Calculated properties

At the r2SCAN meta-GGA level, a Zn atom (bonded to 4 O; 3.52 Å from the defect) at interstitial H (charge -1; as H on metal; nearest metals Ga at 1.5 Å, Ga at 2.6 Å, Zn at 2.9 Å, Zn at 3.0 Å and Ga at 3.1 Å) in amorphous Ga-Zn oxide (Ga:Zn = 1:2) (remark: such values missed their lab check; a learned potential made the glass; usually not the lowest form at this charge; includes a lasting rearrangement of the glass) shows a quadrupole coupling C_Q of ⁶⁷Zn of 24.2 MHz and a field-gradient asymmetry η of 0.19. At the RPBE on r2SCAN geometries level, Ge_i diffusion in ZrB2 (zirconium boride) [P6/mmm] (remark: not checked against measurements) shows a migration barrier (within the (001) plane) of 4.64 eV and a upper bound on the migration barrier (in all three dimensions) of 4.92 eV. At the GGA-PBEsol level, random substitution of nickel by copper in NiSi (nickel monosilicide) [Pnma] (c = 3.1/100 per lattice site, or 6% relative to Ni sites only) shows a density of 6.09 g/cm³ and a volume change from the perfect crystal with as many sites (uncertain by 0.5 points or more) of 0.4 %. According to r2SCAN molecular dynamics, the recoil ejection of ZnBr from the surface of rearranged form of amorphous InGaZnO4 with OH, then modified (OH replaced by Br: 6.9 per nm²) (kick along the outward normal to the group ZnBr as a whole with ligands that it shared with its neighbours, which has 2 Zn-O, 1 Zn-Br, 1 Br-In and 1 Br-Zn bonds to the surface and whose Zn lies 1.66 Å below the highest atom, 1.16 nm² cell at 0 K, one trajectory after a recoil of 4.775 eV, the departing fragment being the kicked atoms with any ligands that hung on them, less any that have broken away) (remark: may be off, as the trajectory didn't conserve energy well; a learned potential made the glass) has a kinetic energy of the departing fragment along the normal (at 218.04 fs) of 0.92 eV, a kinetic energy of the departing fragment along the normal (at 269.03 fs) of 0.60 eV, a kinetic energy of the departing fragment along the normal (at 326.03 fs) of 0.78 eV, a kinetic energy of the departing fragment along the normal (at 371.03 fs) of 0.69 eV, a kinetic energy of the departing fragment along the normal (at 449.03 fs) of 0.32 eV and a kinetic energy of the departing fragment along the normal (at 524.03 fs) of 0.44 eV. At the DD-r2SCAN level, a defect pair of a vacancy on the Si sublattice and an Al-on-Si substitution (V_Si–Al_Si) in 4H-carborundum (hk configuration on Si sites, total magnetic moment 3 μ_B for q = -2 and 2 μ_B for q = -3) (remark: the spin is unsure; the pair isn't bound at some charges) shows a mass-weighted displacement ΔQ between the charge states (-2/-3) of 0.79 amu^½ Å and a largest displacement of an atom between the charge states (-2/-3) of 0.06 Å. At the G0W0@ωB97X-D3(BJ)//ωB97X-D3(BJ) level, gaseous Mg(NEt2)(OH) (name: (diethylamido)(hydroxo)magnesium) (remark: not checked against measurements) shows a binding energy of occupied level 2 (counted from the highest, with levels of like energy grouped) of 10.7 eV, a binding energy of occupied level 3 (counted from the highest, with levels of like energy grouped) of 10.7 eV, a binding energy of occupied level 4 (counted from the highest, with levels of like energy grouped) of 12.0 eV, a binding energy of occupied level 5 (counted from the highest, with levels of like energy grouped) of 12.3 eV, a binding energy of occupied level 6 (counted from the highest, with levels of like energy grouped) of 13.0 eV and a binding energy of occupied level 7 (counted from the highest, with levels of like energy grouped) of 13.2 eV. According to HSE06 hybrid DFT, Y on B's site in cubic BAs [F-43m] (charge +2, Y relaxed off the site) (remark: rough, as its electronic state depends on the k-points; the force constants are rough) has a stretching force constant between Y and As (the 2 nearest As among the neighbors of Y and of its starting site) of 11.8 eV/Å², a stretching force constant between Y and As (the 3rd nearest As among the neighbors of Y and of its starting site) of 10.9 eV/Å², a stretching force constant between Y and B (the 2 nearest B among the neighbors of Y and of its starting site) of 2.7 eV/Å², a stretching force constant between Y and B (the 3rd nearest B among the neighbors of Y and of its starting site) of 2.6 eV/Å² and a stretching force constant between Y and As (the 4th nearest As among the neighbors of Y and of its starting site) of 4.7 eV/Å². At the HSE06 (partly with r2SCAN force constants) + T-matrix and Boltzmann transport level, a Zr-on-In substitution (Zr_In) in InN (indium(III) nitride) (charge state +1, free-carrier scattering neglected, directionally averaged) (remark: the same calculation in r2SCAN missed its lab check on dopants that give free carriers; the defect's scattering is probably a little low) shows a threshold defect concentration (lowering the lattice thermal conductivity at 300 K by 10%) of 1.5e+19 cm⁻³ and a threshold defect concentration (lowering the lattice thermal conductivity at 300 K by 50%) of 3.7e+20 cm⁻³. At the LAK on r2SCAN geometries level, an O atom (bonded to 1 In and 2 Ga at 1.85 to 2.14 Å) in amorphous In-Ga-Zn-O (In:Ga:Zn = 1:4:1) (melt-quench model no. 7, without defects) (remark: such values missed their lab check; a learned potential made the glass) shows a quadrupole coupling C_Q of ¹⁷O of 4.93 MHz. According to HSE06 hybrid DFT, Li_i near the a-Al2O3/a-InGa3Zn2O8 interface (0.6 Å into the amorphous Al2O3 from interface 2, bonded to 1 Al + 5 O at charge +1) (remark: one site in one model; shallow levels aren't counted) has a stable charge across the gap of amorphous InGa3Zn2O8 of 1 e. At the optB86b-vdW on r2SCAN geometries level, In migration by the vacancy mechanism in RuSi [Pm-3m] (on Si's site, paired with a vacancy of Si) (remark: the same calculation in r2SCAN missed its lab check) shows an activation energy of diffusion at a fixed vacancy concentration of 1.98 eV. At the RPBE//rev-vdW-DF2 level, the hydrogen-transfer step CH3CH2OH* + Me-amd* → CH3CH2O* + HMe-amd* over Co(0001) (HMe-amd: N,N'-dimethylacetamidine, Me-amd: N,N'-dimethylacetamidinate) (remark: not checked against measurements) shows a reaction energy (each species adsorbed separately) of -0.02 eV. According to LAK on r2SCAN geometries, an O atom (bonded to 3 In and 1 Zn; 2.75 Å from the defect) at an O vacancy holding one H (charge +1; as H on metal; the missing O was bonded to 1 In, 1 Ga and 1 Zn; nearest metals Ga at 1.8 Å, Zn at 2.0 Å, In at 2.2 Å, In at 3.3 Å and In at 3.7 Å) in amorphous In-Ga-Zn-O (In:Ga:Zn = 10:1:1) (remark: such values missed their lab check; a learned potential made the glass; the structure isn't a minimum in HSE06; the sign means little, as η is near 1) has a quadrupole coupling C_Q of ¹⁷O of 1.87 MHz. According to rev-vdW-DF2 with spin-orbit coupling, a bilayer of H-MoSeTe (Se-Mo-Te from the bottom) on H-MoSeTe (Te-Mo-Se from the bottom) in AbA CbC stacking (sites lettered from the bottom, anions in capitals) (remark: not checked against measurements) has a valence band maximum relative to the vacuum above (at Γ) of -4.346 eV, a share of the valence band maximum on layer 1 from the bottom of 50 %, a share of the valence band maximum on layer 2 from the bottom of 50 %, a conduction band minimum relative to the vacuum above (at 0.58 of the way from Γ to K) of -3.736 eV, a share of the conduction band minimum on layer 1 from the bottom of 50 % and a share of the conduction band minimum on layer 2 from the bottom of 50 %. According to HISS, a regular Si-Si bond with added OH near the interface of nitrided SiO2 on Si(001) (d_int = 1.2 Å (in Si, from interface #1)) (remark: one site in one model; a lower structure may be missing; not checked against measurements) has a passivation reaction energy (negative if exothermic) exchanging atoms with O2 molecules and H2 molecules (Fermi level at mid-gap of Si) of -3.29 eV and a passivation reaction energy (negative if exothermic) from H2O, releasing 1/2 H2 (Fermi level at mid-gap of Si) of -0.53 eV. At the LAK level, Si on Ti's site in a stack of amorphous Al2O3 between TiN(001) electrodes with 5.2 more O per nm² (1.0 Å from the electrode's outer plane at interface 1, at a site bonded to 5 N + 1 O, 8.6×10¹³ per cm²) (remark: one site in one model; the defect moves or rebonds away from this site; another form of the defect shifts it differently; only its sign was checked against measurements) shows a shift of the electron barrier (positive if the effective work function rises) of -0.25 eV. According to r2SCAN+rVV10, the band of the Si-O stretch of OH bonded to Si (the higher in wavenumber of 2 such; one mode per cell) at the reacting site before the step O-Hf(C5H5)(NMe2)2* → O-HfH(C5H5)(NMe2)* + MeN=CH2 (earlier: HfCp(NMe2)3 binds at O-H and loses NMe2 as HNMe2) on α-cristobalite SiO2(101) with 4.9 single silanols per nm² (1.6 nm² cell) (remark: such values missed their lab check in r2SCAN+rVV10) has a harmonic wavenumber of 976 cm-1 and a harmonic wavenumber with D in place of H of 966 cm-1. According to TASK, Sc on Hf's site near the interface of monoclinic HfO2(001) on amorphous SiO2 (in monoclinic HfO2, 1.1 Å from interface 2, at a 7-O coordinated site) (remark: one site in one model; a metastable level in HSE06; involves a charge at which the stack's own anions bond to each other; the same calculation in HSE06 missed its lab check) has a transition level above valence band of monoclinic HfO2 (+1/0) of 0.23 eV. According to RPBE, O diffusion along the coincidence interface of Ir(111) with TiN(001) (periodic interface cell with 16:11 surface cells, 4.3° between the lattices, TiN strain 3.6% × 0.3%) (remark: the same calculation in r2SCAN missed its lab check; an idealized interface) has an energy of the substitutional O above the most stable state of O there of 0.00 eV and an energy of the interstitial O above the most stable state of O there of 0.20 eV. According to r2SCAN meta-GGA, a Ga atom (bonded to 4 O; 3.87 Å from the defect) at interstitial H (charge -1; as a hydroxyl; nearest metals Zn at 2.6 Å, Ga at 2.6 Å, Zn at 2.7 Å, Zn at 2.8 Å and Ga at 2.9 Å) in amorphous Ga-Zn oxide (Ga:Zn = 1:1) (remark: such values missed their lab check; a learned potential made the glass; metals trap two of the electrons) has a quadrupole coupling C_Q of ⁷¹Ga of 24.5 MHz and a field-gradient asymmetry η of 0.34. According to DD-PBE0 on HSE06 geometries, a Br-on-O substitution (Br_O) in baddeleyite-type hafnium dioxide (charge +2, spin 1/2, on the O site with 3 Hf at a mean 2.08 Å, about C1 symmetry, nucleus: Br with 2 O at 2.34 to 2.55 Å and 4 Hf at 2.52 to 3.00 Å, part of the defect, 2.34 Å from the atom with the most spin) (remark: this charge is never the stable one) has a quadrupole coupling eQVzz/h of ⁷⁹Br of 235 MHz and a net spin on the atom (in its Voronoi cell) of 0.293 electrons. At the RPBE ΔSCF on r2SCAN+rVV10 geometries level, a surface Ta atom (bonded to H and 5 N; 0.6 Å below the adsorbate-free surface's top heavy atom) beside intact adsorbed SiH(NMe2)3 on TaN(100) (cubic, clean, distorted) (surface concentration Γ = 0.65 nm⁻²) (remark: its lab check passed, but had no case like this; the thin slab distorts; the surface is metastable, as it has a lower form; the slab is probably too thin, so it may be 0.4 eV off; its calibration, in a metal, may not carry over) shows a core-level Ta 4f7/2 binding energy (from the Fermi level, calibrated to one measured line) of 23.71 eV. According to r2SCAN meta-GGA, a Se-on-As substitution (Se_As) in GaAs (gallium(III) arsenide) (net charge +1 e) (remark: such values missed their lab check; one k-point can split like atoms by about 0.3 eV) has an initial-state As 3d binding-energy shift from the perfect crystal (mean over 11 atoms 4.0 Å from the defect's centre) of 0.27 eV. According to PBEsol ΔSCF on r2SCAN+rVV10 geometries, a surface W atom (bonded to H, O and 10 W; 1.2 Å below the adsorbate-free surface's top heavy atom; one of 2 alike) beside the adsorbed product of the step H2 → H* + H* (H2 dissociates at a bond to H) on W(110), with half a layer of O in threefold hollows (2×1) (coverage 0.88 per nm²) (remark: its lab check passed, but had no case like this; the product may have lower forms) has a core-level W 4f7/2 binding energy (from the Fermi level, calibrated to one measured line) of 31.53 eV and a core-level W 4f7/2 binding-energy shift (relative to the substrate's own line) of 0.14 eV.